Calculated properties

We ran r2SCAN+rVV10 on N2H4 adsorbed on amorphous InGaZnO4 with 6.9 OH per nm² (coverage 0.86 per nm², intact) (remark: one small patch, and a learned potential made the glass; the surface is metastable, as it has a lower form) and found that its shortest N(adsorbate)-Ga(surface) bond length is 2.12 Å, its shortest hydrogen bond donated by the adsorbate's N-H group, H···O distance is 2.06 Å, its largest N-H bond length change upon adsorption is 0.011 Å and its largest Δd(N-N) on adsorption is 0.009 Å.
We ran r2SCAN+rVV10 on aniline adsorbed on bare GaN(10-10) (coverage 1.01 per nm², intact) and found that its shortest N(adsorbate)-Ga(surface) bond length is 2.10 Å, its H-bond distance (shortest), adsorbate N-H donor, H···N acceptor is 2.03 Å, its largest C-N bond length change upon adsorption is 0.042 Å, its largest N-H bond length change upon adsorption is 0.033 Å and its largest Δd(C-C) on adsorption is 0.013 Å.
When SiH3(NMe2) adsorbed on fluorinated β-Ga2O3(010), with 2.9 terminal F and 8.7 bridging F per nm² (molecular adsorption, coverage 0.73 nm⁻²) is calculated with r2SCAN+rVV10 (remark: the surface is metastable, as it has a lower form), the shortest N(adsorbate)-Ga(surface) bond length is 2.03 Å, the shortest Si(adsorbate)-F(surface) bond length is 1.78 Å, the shortest H(adsorbate)-Ga(surface) bond length is 1.72 Å, the largest Si-H bond length change upon adsorption is 0.153 Å, the largest Si-N bond length change upon adsorption is 0.144 Å and the largest C-N bond length change upon adsorption is 0.046 Å.